DFT results

Compound & Case & Theory & Remark & Result \\
\hline
substitutional F on the O site in amorphous Ga-Zn-O (Ga:Zn = 1:1) & charge: +1, species: fluoride, F neighbors: Ga 1.92 Å, Ga 2.06 Å & r2SCAN & a learned potential made the glass & highest harmonic wavenumber of the defect's atoms, with the host held 438 cm-1; Bader charge of that F -0.81 e \\
interstitial fluorine in amorphous In₂O₃ & charge -1, as a fluoride ion, with F bonded to In at 2.20 Å, In at 2.27 Å, In at 2.45 Å, In at 2.48 Å & r2SCAN & a learned potential made the glass & highest harmonic wavenumber of the defect's atoms, with the host held 370 cm-1; Bader charge of that F -0.81 e \\
substitutional F on the O site in amorphous In-Zn-O (In:Zn = 1:1) & q = +1, F present as a fluoride ion with F–Zn 1.97 Å, F–Zn 2.00 Å, F–In 2.28 Å & r2SCAN & a learned potential made the glass & highest harmonic wavenumber of the defect's atoms, with the host held 399 cm-1; Bader charge of that F -0.78 e \\
F on O's site in amorphous Ga-Zn oxide (Ga:Zn = 2:1) & charge +1, as a fluoride ion, with F bonded to Ga at 1.87 Å, Zn at 1.98 Å & r2SCAN & a learned potential made the glass & highest harmonic wavenumber of the defect's atoms, with the host held 500 cm-1; Bader charge of that F -0.78 e \\
substitutional F on the O site in amorphous Ga-Zn-O (Ga:Zn = 1:5) & defect charge +1, fluoride anion with Ga–F and Zn–F bonds of 1.81 and 2.01 Å, respectively & r2SCAN & a learned potential made the glass & highest harmonic wavenumber of the defect's atoms, with the host held 547 cm-1; Bader charge of that F -0.78 e \\
O_i defect in amorphous In-Zn oxide, cation ratio In:Zn = 5:1 & charge -2, as an oxide ion, with O bonded to In at 2.09 Å, In at 2.11 Å, In at 2.19 Å, In at 2.33 Å & r2SCAN & a learned potential made the glass & highest harmonic wavenumber of the defect's atoms, with the host held 584 cm-1; Bader charge of that O -1.30 e \\
Cl_i defect in amorphous In-Ga oxide, cation ratio In:Ga = 2:1 & charge -1, as a chloride ion, with Cl bonded to In at 2.49 Å, In at 2.86 Å & r2SCAN & a learned potential made the glass & highest harmonic wavenumber of the defect's atoms, with the host held 254 cm-1; Bader charge of that Cl -0.67 e \\